DFT results

r2SCAN+rVV10 gives the reaction SnH3* + F* + SiH4(g) → SnH4* + SiH3F(g) at a top Sn atom (originally bonded to 5 O and 1 F) on fluorinated rutile SnO₂(110) slab with 9.3 surface F per nm² (1.29 nm^2 surface supercell) (remark: not checked against measurements; a state may be metastable; sensitive to the slab's thickness; the last uptake includes an O atom's return to its site) a reaction energy of the ligand's uptake of -0.01 eV. HSE06-D3(BJ)//r2SCAN+rVV10 gives the reaction Ba(CO)* + CO(g) → Ba(CO)2* at a top Ba atom (originally bonded to 7 F) on BaF2(111) (1.48 nm² cell) (remark: not checked against measurements; a state may be metastable) a reaction energy of the ligand's uptake of -0.13 eV. HSE06-D3(BJ)//r2SCAN+rVV10 predicts that the reaction Ga(C2H5)* + F* + C2H6(g) → Ga(C2H5)2* + HF(g) at the added Ga atom (originally bonded to 6 F) on GaF3(01-12) with one added GaF3 unit (2.01 nm² cell) (remark: not checked against measurements) has a reaction energy of the ligand's uptake of 1.01 eV. rev-vdW-DF2//r2SCAN+rVV10 predicts that the reaction Ga(dmae)2* + F* + Hdmae(g) → Ga(dmae)3* + HF(g) (dmae = 2-dimethylaminoethoxide) at a top Ga atom (originally bonded to 3 F and 2 O) on β-Ga₂O₃(010) slab with a fluorinated surface holding 11.6 F per nm² (1.37 nm^2 surface supercell) (remark: not checked against measurements; a state may be metastable; crowded by its periodic images; the surface is metastable, as it has a lower form) has a reaction energy of the ligand's uptake of -0.16 eV. RPBE//r2SCAN+rVV10 gives the reaction Sc* + F* + CH3OH(g) → Sc(OCH3)* + HF(g) at a top Sc atom (originally bonded to 6 F) on ScF3(100) at its sixfold site (1.62 nm² cell) (remark: not checked against measurements) a reaction energy of the ligand's uptake of 0.66 eV. r2SCAN+rVV10 predicts that the reaction Co* + H(Me2amd)(g) → Co(Me2amd)* + H* (on O) (Me2amd = N,N'-dimethylacetamidinate) at a top Co atom (originally bonded to 5 O) on unpassivated CoO(100) surface (1.42 nm^2 surface supercell) (remark: not checked against measurements; a state may be metastable) has a reaction energy of the ligand's uptake of -1.41 eV. HSE06-D3(BJ)//r2SCAN+rVV10 gives the reaction Hf(CF3COO)* + Cl* + CF3COOH(g) → Hf(CF3COO)2* + HCl(g) at a top Hf atom (originally bonded to 4 O and 3 Cl) on chlorinated monoclinic HfO2(-111), with 9.2 Cl per nm² (1.31 nm² cell) (remark: not checked against measurements; includes the strain of a crowded layer; may include a rearrangement of the surface) a reaction energy of the ligand's uptake of -0.39 eV. HSE06-D3(BJ)//r2SCAN+rVV10 predicts that the reaction LaH* + Cl* + H2(g) → LaH2* + HCl(g) at a top La atom (originally bonded to 8 Cl) on LaCl3(10-10) (1.96 nm² cell) (remark: not checked against measurements) has a reaction energy of the ligand's uptake of 2.24 eV. rev-vdW-DF2//r2SCAN+rVV10 predicts that the reaction CaCl2* + TMEDA(g) → CaCl2(TMEDA)* (TMEDA = tetramethylethylenediamine) at a top Ca atom (originally bonded to 5 O) on unpassivated CaO(100) surface (1.37 nm^2 surface supercell) (remark: not checked against measurements; a state may be metastable) has a reaction energy of the ligand's uptake of -0.67 eV. RPBE//r2SCAN+rVV10 gives the reaction La(acnac)* + Hacnac(g) → La(acnac)2* + H* (on O) (acnac = 4-iminopent-2-en-2-olate) at a top La atom (originally bonded to 6 O) on bare (0001) surface of hexagonal La₂O₃ (1.20 nm^2 surface supercell) (remark: not checked against measurements; crowded by its periodic images) a reaction energy of the ligand's uptake of 0.10 eV. rev-vdW-DF2//r2SCAN+rVV10 gives the reaction Cu* + PMe3(g) → Cu(PMe3)* at a top Cu atom (originally bonded to 3 I) on (110) facet of CuI (1.52 nm^2 surface supercell) (remark: not checked against measurements; includes a rearrangement of the surface) a reaction energy of the ligand's uptake of -1.24 eV. r2SCAN+rVV10 gives the reaction Pd(NMe2)* + Cl* + HNMe2(g) → Pd(NMe2)2* + HCl(g) at a top Pd atom (originally bonded to 4 Cl) on α-phase PdCl₂(110) (1.55 nm^2 surface supercell) (remark: not checked against measurements) a reaction energy of the ligand's uptake of 0.24 eV.